Crystal & Space group & Case & Method & Result & experiment \\
\hline
Mn4HTe2Br3 & P2221, No. 17 & - & r2SCAN+rVV10 & density 4.59 g cm⁻³; formation energy with respect to competing phases 89 meV/atom; cohesive energy (E_coh) 3.26 eV per atom & - \\
RhF2 & P21/c, No. 14 & - & r2SCAN & density 5.94 g cm⁻³; formation energy with respect to competing phases 221 meV/atom; cohesive energy (E_coh) 3.79 eV per atom & - \\
Cu6FeAlRh6O15 & P3m1, No. 156 & - & r2SCAN+U & density 6.60 g cm⁻³; formation energy with respect to competing phases 40 meV/atom & - \\
CsInPo2 & I4/mcm, No. 140 & - & r2SCAN+rVV10 & density 6.73 g cm⁻³; cohesive energy (E_coh) 2.83 eV per atom & - \\
Ru3O4 & Pmn21, No. 31 & - & r2SCAN & density 7.85 g cm⁻³; formation energy with respect to competing phases 91 meV/atom; cohesive energy (E_coh) 5.25 eV per atom; D(EF) 0.52 per eV per atom & - \\
Ti4Te5 & P-1, No. 2 & - & r2SCAN+rVV10 & density 6.22 g cm⁻³; formation energy with respect to competing phases 13 meV/atom; cohesive energy (E_coh) 4.43 eV per atom; D(EF) 0.47 per eV per atom & - \\
Zr2Fe3Si & P63/mmc, No. 194 & - & PBEsol & density 7.56 g cm⁻³; D(EF) 0.60 per eV per atom & - \\
Mg11V5O16 & P4/mmm, No. 123 & - & r2SCAN+U & density 4.21 g cm⁻³; formation energy with respect to competing phases 11 meV/atom & - \\
Mn4Cu2Ga2N & I4/mmm, No. 139 & - & r2SCAN & density 7.17 g cm⁻³; cohesive energy (E_coh) 3.75 eV per atom; D(EF) 0.443 per eV per atom & - \\
Ta2Pt3Te5 & Pnma, No. 62 & treated as non-magnetic & r2SCAN+rVV10 & density 10.66 g cm⁻³; cohesive energy (E_coh) 5.19 eV per atom; D(EF) 0.146 per eV per atom & - \\
ScHf3N4 & Pm-3m, No. 221 & - & r2SCAN & density 11.49 g cm⁻³; formation energy with respect to competing phases 7 meV/atom; cohesive energy (E_coh) 7.29 eV per atom; D(EF) 0.26 per eV per atom & - \\
Ba2Sr2BeO5 & P212121, No. 19 & - & r2SCAN & density 5.13 g cm⁻³; formation energy with respect to competing phases 70 meV/atom; cohesive energy (E_coh) 5.41 eV per atom & - \\
CrVF7 & Cm, No. 8 & - & r2SCAN+U+rVV10 & density 3.65 g cm⁻³; formation energy with respect to competing phases 322 meV/atom; D(EF) 0.17 per eV per atom & - \\
SrCo2GeO6 & C2/c, No. 15 & - & r2SCAN+U & density 5.11 g cm⁻³; formation energy with respect to competing phases -12 meV/atom & - \\
Au3IrOF4 & C2, No. 5 & - & r2SCAN & density 10.62 g cm⁻³; formation energy with respect to competing phases 49 meV/atom; cohesive energy (E_coh) 3.56 eV per atom; D(EF) 0.11 per eV per atom & - \\
MnAl2Te4 & P-3m1 & - & r2SCAN+rVV10 & density 4.83 g cm⁻³; formation energy with respect to competing phases 29 meV/atom; cohesive energy (E_coh) 3.52 eV per atom & - \\
FeIn2SiSe6 & P21212 & - & r2SCAN+rVV10 & density 4.91 g cm⁻³; formation energy with respect to competing phases 25 meV/atom; cohesive energy (E_coh) 3.67 eV per atom & - \\
Ga2Sn3O9 & R-3c, No. 167 & treated as non-magnetic & r2SCAN+rVV10 & density 6.90 g cm⁻³; cohesive energy (E_coh) 4.97 eV per atom & - \\
Ca2Bi2(AsO4)(PO4)2Cl & P1, No. 1 & - & r2SCAN & density 4.76 g cm⁻³; formation energy with respect to competing phases 43 meV/atom; cohesive energy (E_coh) 4.95 eV per atom & - \\
Ni3VO5 & P-1, No. 2 & - & r2SCAN+U & density 5.70 g cm⁻³; formation energy with respect to competing phases 22 meV/atom & - \\
BiMo2O7 & P21/m, No. 11 & - & r2SCAN+rVV10 & density 6.29 g cm⁻³; formation energy with respect to competing phases -2 meV/atom; cohesive energy (E_coh) 5.43 eV per atom; D(EF) 0.12 per eV per atom & - \\
α-Mg2C3 & - & - & r2SCAN & density 2.24 g cm⁻³; formation energy with respect to competing phases 59 meV/atom; cohesive energy (E_coh) 5.19 eV per atom & density 2.21 g/cm³ (X-ray density) \\
Zr3Mo5N3 & P4/mmm, No. 123 & - & r2SCAN & density 8.69 g cm⁻³; cohesive energy (E_coh) 6.47 eV per atom; D(EF) 0.36 per eV per atom & - \\
TiMoMn2Si2 & Pmc21, No. 26 & - & r2SCAN & density 6.38 g cm⁻³; formation energy with respect to competing phases -11 meV/atom; cohesive energy (E_coh) 4.87 eV per atom; D(EF) 0.41 per eV per atom & - \\